Simulation summary

tetragonal CuMnAs (P4/nmm, #129), ε_biax = +3% in the (001) plane
functional: GGA-PBE
remark: doubtful
mean density of states in a window of roughly ±0.2 eV centred on EF: 0.271 states/eV per atom